Computed values

PtPdSi2 (Pmn21), on the lattice of PtNiSi2
functional: WC
density of states within about 0.2 eV of the Fermi level: 0.223 states/eV per atom

CuSe (P4/nmm)
functional: LDA
density of states within about 0.2 eV of the Fermi level: 0.671 states/eV per atom
mean Fermi velocity: 4.585 10⁵ m/s

Pb2NbSnO6 (P4/mmm)
functional: r2SCAN+rVV10
density of states within about 0.2 eV of the Fermi level: 0.374 states/eV per atom

SrCo2ZrO6 (P4/mmm), at 12 GPa
functional: WC
remark: doubtful
density of states within about 0.2 eV of the Fermi level: 0.336 states/eV per atom

LaRhGe3 (I4mm), -1.5% (110) biaxial strain
functional: PBEsol
density of states within about 0.2 eV of the Fermi level: 0.340 states/eV per atom
energy relative to the unstrained cell: 5.418 meV/atom
mean in-plane stress, positive in tension: -2.907 GPa

CrMn5GaGe (Amm2), sheared by +1.8% between the [001] and [010] axes
functional: PBEsol
remark: doubtful
density of states within about 0.2 eV of the Fermi level: 1.001 states/eV per atom
spin polarisation near the Fermi level: 26.75 %
largest spin moment on one atom: 1.578 μB
energy relative to the unstrained cell: 0.813 meV/atom
shear stress: 1.270 GPa

Ta2TiVC4 (P2/m), -1% (010) biaxial strain
functional: rev-vdW-DF2
density of states within about 0.2 eV of the Fermi level: 0.405 states/eV per atom

ordered W0.5Mo0.5 (Cmmm), -2.4% (001) biaxial strain
functional: RPBE
density of states within about 0.2 eV of the Fermi level: 0.559 states/eV per atom
energy relative to the unstrained cell: 29.30 meV/atom
mean in-plane stress, positive in tension: -12.28 GPa

CrMoN2 (P-3m1), constrained to the NbMoN2 lattice
functional: PW91
density of states within about 0.2 eV of the Fermi level: 0.731 states/eV per atom
spin polarisation near the Fermi level: 35.17 %
largest spin moment on one atom: 1.263 μB

AuCu3-type ScIn3, (111) plane strained biaxially by -1.5%, remaining dimensions unchanged
functional: PBE
remark: doubtful
density of states within about 0.2 eV of the Fermi level: 0.511 states/eV per atom
mean Fermi velocity: 5.702 10⁵ m/s

Ag2AuSn (P3m1)
functional: PBE+rVV10L
remark: doubtful
density of states within about 0.2 eV of the Fermi level: 0.303 states/eV per atom
mean Fermi velocity: 11.10 10⁵ m/s

Pb2CGe (P-6m2)
functional: LDA
density of states within about 0.2 eV of the Fermi level: 0.840 states/eV per atom